First-principles data

Formula; Symmetry; Theory; Result
tetragonal nickel germanide NiGe; P4/nmm; DFT-r2SCAN; "density 8.409 g/cm³; mean distance to the nearest neighbour 2.341 Å; lattice constant a 3.298 Å; lattice constant c 4.768 Å; mean distance from the Ge site to its 10 nearest neighbours 2.597 Å"
rhombohedral ordered AlTe₀.₅S₀.₅; R3m; DFT-PBEsol; "density 4.273 g/cm³; mean distance to the nearest neighbour 2.669 Å; lattice constant a 3.759 Å; lattice constant c 20.35 Å; mean distance from the Al site to its 6 nearest neighbours 2.762 Å"
trigonal AgCsF₆Si; P312; DFT-r2SCAN; "density 3.710 g/cm³; mean distance to the nearest neighbour 1.927 Å; lattice constant a 5.806 Å; lattice constant c 5.871 Å; mean distance from the Cs site to its 6 nearest neighbours 3.000 Å"
tetragonal ordered Rb₀.₅Na₀.₅Au₂P; I-4; DFT-PBEsol; "density 6.791 g/cm³; mean distance to the nearest neighbour 2.611 Å; lattice constant a 5.649 Å; lattice constant c 14.69 Å; mean distance from the Na site to its 20 nearest neighbours 4.107 Å"
tetragonal intermetallic TiIr₂Cu; I4/mmm; DFT-r2SCAN; "density 14.88 g/cm³; mean distance to the nearest neighbour 2.656 Å; lattice constant a 3.944 Å; lattice constant c 7.116 Å; mean distance from the Ti site to its 12 nearest neighbours 2.700 Å"
tetragonal intermetallic HfAg₂; P4/nmm; DFT-PBEsol; "density 11.90 g/cm³; mean distance to the nearest neighbour 2.861 Å; lattice constant a 3.151 Å; lattice constant c 11.08 Å; mean distance from the Hf site to its 12 nearest neighbours 3.042 Å"
tetragonal Be₂Se₂TeZn; I-4m2; DFT-r2SCAN; "density 4.910 g/cm³; mean distance to the nearest neighbour 2.335 Å; lattice constant a 3.882 Å; lattice constant c 16.56 Å; mean distance from the Be site to its 4 nearest neighbours 2.355 Å"
monoclinic scandium chromium sulfide Sc₂CrS₄; C2/m; DFT-r2SCAN; "density 3.197 g/cm³; mean distance to the nearest neighbour 2.504 Å; lattice constant a 12.15 Å; lattice constant b 3.723 Å; lattice constant c 6.396 Å; β of the conventional cell 104.0 °"
Cs2KOBr; P4/mmm; DFT-HSE06; "density 3.705 g/cm³; mean distance to the nearest neighbour 3.001 Å; lattice constant a 5.875 Å; lattice constant c 5.205 Å; mean distance from the Br site to its 12 nearest neighbours 4.001 Å"
RbKPdCl4; Pmmm; DFT-HSE06; "density 2.749 g/cm³; mean distance to the nearest neighbour 2.608 Å; lattice constant a 4.278 Å; lattice constant b 7.129 Å; lattice constant c 7.382 Å; mean distance from Cl to its nearest neighbour 2.311 Å"
Zr2Ti; I4/mmm; DFT-PBEsol; "density 6.324 g/cm³; mean distance to the nearest neighbour 2.950 Å; lattice constant a 3.604 Å; lattice constant c 9.311 Å; mean distance from the Ti site to its 8 nearest neighbours 2.950 Å"
orthorhombic intermetallic HfNi₄Ga; Cmmm; DFT-r2SCAN; "density 10.40 g/cm³; mean distance to the nearest neighbour 2.425 Å; lattice constant a 4.782 Å; lattice constant b 8.093 Å; lattice constant c 3.985 Å; mean distance from the Hf site to its 18 nearest neighbours 2.971 Å"